{"formula": "Ta₃ZrSi₄Te₄", "sg": "I4mm", "case": "+1.2% biaxial strain in the (001) plane", "xc": "r2SCAN+D3(BJ)", "density of states within about 0.4 eV of the Fermi level [states/eV per atom]": 0.356, "energy relative to the unstrained cell [meV/atom]": 4.088, "mean in-plane stress, positive in tension [GPa]": 2.510}
{"formula": "TiW₅N₆", "sg": "P3m1", "xc": "r2SCAN meta-GGA", "density of states within about 0.4 eV of the Fermi level [states/eV per atom]": 0.556}